DFT results

| Compound | Symmetry | System | Method | Remark | Result | measured |
|---|---|---|---|---|---|---|
| ordered AlP0.5As0.25Sb0.25 | R3m, No. 160 | 8 GPa | r²SCAN | - | wavenumber of the lowest-lying optical phonon at the Brillouin zone centre (negative if imaginary) 45.92 1/cm; lattice thermal conductivity at 300 K, averaged over x, y and z 24.25 W m⁻¹ K⁻¹; κ_lat ⊥ c at 300 K 30.87 W m⁻¹ K⁻¹; isotopically pure lattice thermal conductivity κ_pure at 300 K, averaged over x, y and z 24.43 W m⁻¹ K⁻¹ | - |
| Hg2ZnSeTe2 | Imm2, No. 44 | under uniaxial strain of -2.4% in the [100] direction | Stillinger-Weber (force field) | - | wavenumber of the lowest-lying optical phonon at the Brillouin zone centre (negative if imaginary) 46.18 1/cm | - |
| LiLuPdSn | F-43m, No. 216 | - | GGA-PBEsol | - | wavenumber of the lowest-lying optical phonon at the Brillouin zone centre (negative if imaginary) 136.4 1/cm; extraordinary minus ordinary refractive index 0.000 | - |
| hexagonal perovskite cesium magnesium chloride | - | - | GGA-PBEsol | - | wavenumber of the lowest-lying optical phonon at the Brillouin zone centre (negative if imaginary) 33.42 1/cm | - |
| LaAg2GeSi | I4mm, No. 107 | - | GGA-PBEsol | - | wavenumber of the lowest-lying optical phonon at the Brillouin zone centre (negative if imaginary) 82.08 1/cm | - |
| Ta2NbRu | P4/mmm, No. 123 | biaxially strained by -0.75% in the (100) plane | r²SCAN | - | wavenumber of the lowest-lying optical phonon at the Brillouin zone centre (negative if imaginary) 123.1 1/cm | - |
| NbMoS2Se2 | P-6m2, No. 187 | - | rVV10 | - | wavenumber of the lowest-lying optical phonon at the Brillouin zone centre (negative if imaginary) 22.90 1/cm | - |
| Ba2Au2Sn | Immm, No. 71 | biaxially strained by +3% in the (100) plane | GGA-PBEsol | - | wavenumber of the lowest-lying optical phonon at the Brillouin zone centre (negative if imaginary) 49.05 1/cm | - |
| HfPb | Cmcm, No. 63 | - | r²SCAN | - | wavenumber of the lowest-lying optical phonon at the Brillouin zone centre (negative if imaginary) 11.63 1/cm | - |
| CuSeO3 (copper selenite) | P-1, No. 2 | 2 GPa | r2SCAN+D3(BJ) | not the ground state | wavenumber of the lowest-lying optical phonon at the Brillouin zone centre (negative if imaginary) 97.56 1/cm | - |
| CaTiO3 (calcium titanate) | R-3, No. 148 | - | r²SCAN | - | wavenumber of the lowest-lying optical phonon at the Brillouin zone centre (negative if imaginary) 189.9 1/cm; average high-frequency dielectric constant 4.357; long-wavelength refractive index n∞ averaged over polarisation directions 2.087; extraordinary minus ordinary refractive index -0.225 | CaTiO3 (Pnma): electronic permittivity 6 (from n squared); CaTiO3 (perovskite, Pnma): refractive index 2.38 (at 589 nm, single value); CaTiO3 (perovskite, orthorhombic, Pnma): size of the birefringence 0.002 (single crystal, at 589 nm) |
| MgAgAs | P4/nmm, No. 129 | - | PET-MAD-S 1.6 (machine-learned potential) | - | wavenumber of the lowest-lying optical phonon at the Brillouin zone centre (negative if imaginary) 45.48 1/cm | - |
| B19 MoRh | Pmma, No. 51 | - | r²SCAN | - | wavenumber of the lowest-lying optical phonon at the Brillouin zone centre (negative if imaginary) 42.07 1/cm | - |
| CaScZn4 | Pmmm, No. 47 | biaxially strained by +1% in the (001) plane | r²SCAN | - | wavenumber of the lowest-lying optical phonon at the Brillouin zone centre (negative if imaginary) 89.34 1/cm | - |
| Sr2Ca4TeSe5 | C2, No. 5 | [100]–[010] shear strain: +3.38% | GGA-PBEsol | - | wavenumber of the lowest-lying optical phonon at the Brillouin zone centre (negative if imaginary) 79.89 1/cm | - |
| Sc2Ru2Al | Immm, No. 71 | - | r²SCAN | - | wavenumber of the lowest-lying optical phonon at the Brillouin zone centre (negative if imaginary) 115.2 1/cm | - |
| ordered AgGaSe0.5S0.5Te | C2, No. 5 | biaxially strained by +0.5% in the (001) plane | MACE-MPA-0 (machine-learned potential) | - | wavenumber of the lowest-lying optical phonon at the Brillouin zone centre (negative if imaginary) 25.05 1/cm | - |
| ordered AlSb0.75As0.25 | R-3m, No. 166 | 6 GPa | r²SCAN | - | wavenumber of the lowest-lying optical phonon at the Brillouin zone centre (negative if imaginary) 68.94 1/cm | - |
| Zn3SeTe2 | Imm2 | - | Stillinger-Weber (force field) | - | wavenumber of the lowest-lying optical phonon at the Brillouin zone centre (negative if imaginary) 76.48 1/cm | - |
| LaAlB2O6 | R-3 | - | GGA-PBEsol | - | wavenumber of the lowest-lying optical phonon at the Brillouin zone centre (negative if imaginary) 104.6 1/cm; average high-frequency dielectric constant 3.516; long-wavelength refractive index n∞ averaged over polarisation directions 1.875; extraordinary minus ordinary refractive index -0.088 | - |
| Ti2WB2 | P4/mbm, No. 127 | - | GGA-PBEsol | - | wavenumber of the lowest-lying optical phonon at the Brillouin zone centre (negative if imaginary) 148.0 1/cm; phonon-limited basal-plane resistivity at 300 K 16.60 uOhm cm; 300 K lattice-scattering resistivity along c 6.934 uOhm cm; electron-phonon mass enhancement parameter λ 0.318; electron MFP at 300 K 9.241 nm | - |
| ordered ZnS0.4Se0.2Te0.4 | R3m, No. 160 | - | Stillinger-Weber (force field) | - | wavenumber of the lowest-lying optical phonon at the Brillouin zone centre (negative if imaginary) 42.48 1/cm | - |
| RuPt2AuAl2 | P-4m2 | - | HSE | - | wavenumber of the lowest-lying optical phonon at the Brillouin zone centre (negative if imaginary) 86.91 1/cm | - |
| SrMoO4 (strontium molybdate) | C2/c, No. 15 | - | r²SCAN | - | wavenumber of the lowest-lying optical phonon at the Brillouin zone centre (negative if imaginary) 72.06 1/cm; average high-frequency dielectric constant 3.543; long-wavelength refractive index n∞ averaged over polarisation directions 1.882 | SrMoO4 (I41/a): refractive index 1.91 (at 589 nm) |